Simulation summary

crystal & space group & case & observed & theory & remark & result \\
\hline
intermetallic BaAgSn3 & I4mm, no. 107 & - & - & PBEsol with the coupling to phonons & - & Sommerfeld constant γ 4.15 mJ/(mol K²) \\
intermetallic Pd3Hg2 & I4/mmm, no. 139 & - & - & r2SCAN+rVV10 & - & ΔE_f -0.2 eV/atom \\
In3VSe4 & I-43m & - & - & r2SCAN & - & conduction-band density of states effective mass 5.099 m₀; m*_e along the lightest axis 1.66 m₀; effective electron mass m_n* in the direction of largest mass 1.66 m₀; energy of the next band above the CBM at the same k-point, relative to the CBM 0.26 eV; valence-band DOS effective mass 6.59 m₀; minimum eigenvalue of the hole effective-mass tensor 2.017 m₀ \\
LiZn4P3 (lithium zinc phosphide) & Cm, no. 8 & - & - & r2SCAN & - & volume 17 Å^3/atom \\
O7 P2 Th1 & P212121, no. 19 & - & - & r2SCAN, of the electrons alone, at long wavelengths & - & refractive index n 1.590; Δn 0.007 \\
ScGaS2 (scandium gallium sulfide) & R-3m, no. 166 & - & - & HSE06 & - & computed smallest direct band-gap energy E_g,dir 1.70 eV \\
LiNbCl6 (lithium niobium chloride) & R-3, no. 148 & temperature: 900, bands: hse06, carriers: holes, doping: 19 & - & perturbation theory (r2SCAN) & - & electronic contribution to the dielectric constant as entered in AMSET 4.1 \\
CaLaNiN (calcium lanthanum nickel nitride) & Cmcm, no. 63 & element: Ni & - & r2SCAN, initial state alone & - & mean initial-state E_B(Ni 2p3/2) 852.10 eV; range of initial-state Ni 2p3/2 binding energies across sites 0.00 eV \\
F1 N1 O2 Th2 & R-3m, no. 166 & - & - & r2SCAN & - & volume 15 Å^3/atom \\
C1 N1 Nb2 & R-3m, no. 166 & - & - & r2SCAN+rVV10 & - & volumetric mass density 7.97 g/cm^3; E_hull (compound itself excluded from the hull) 57 meV atom⁻¹; cohesive energy E_c 7.47 eV/atom; N(E_F) 0.29 per eV per atom \\
PbSn2Br6 & C2/m & - & - & r2SCAN+rVV10 & without LO-TO splitting & highest Γ-point phonon frequency 165 cm⁻¹ \\
intermetallic NaLiAu & Imma, no. 74 & - & - & r2SCAN & - & magnetic moment per atom 0.0 μB/atom \\
AgCl & F-43m & - & AgCl (Fm-3m): smallest direct gap 5.15 eV & HSE06 & - & computed smallest direct band-gap energy E_g,dir 2.68 eV \\
Re2O5 & Cmmm & - & - & PBEsol & - & ρ(300 K) for 8 nm × 8 nm wire 4.5 uOhm cm \\
CaTl2Pb & P4/mmm & - & - & r2SCAN, from the optical spectrum & - & intraband plasma frequency 7.29 eV \\
intermetallic BaTl7Pb & I4mm, no. 107 & - & - & r2SCAN & - & volumetric mass density 10.06 g/cm^3; E_hull (compound itself excluded from the hull) 85 meV atom⁻¹; cohesive energy E_c 2.27 eV/atom; N(E_F) 0.61 per eV per atom \\